DFT results

At the B3LYP-D4/C-PCM with no outer waters level, the [In(C2F3O2)(H2O)5]²⁺ complex in water (octahedral, singlet, ligand bound by 1 carboxyl O; ligand, in any protonation state: trifluoroacetate) shows a O-H bond length of the most positive H of 0.974 Å, a zero-point energy of 400.7 kJ/mol and a coordination number of In of 6. At the r2SCAN ΔSCF on r2SCAN+rVV10 geometries level, a C atom (in C6H14NSi; bonded to H, N and 2 C; one of 2 alike) of reacted SiH3(NiPr2) (split into C6H14NSi (on Rh) and 3 × H (on Rh)) on bare (111)-oriented rhodium surface (surface concentration Γ = 1.01 nm⁻²) (remark: not checked against measurements; other products may be lower) shows an initial-state part of the C 1s shift (relative to C bonded to H, N and 2 C in gaseous SiH3(NiPr2), after adding the adsorbate-free surface's work function) of 1.10 eV.